ordered In0.5Ga0.5Se (space group P3m1, No. 156), atomically thin sheet, layer count 3 | PBE+D3(BJ) | calculated smallest direct gap 0.863 eV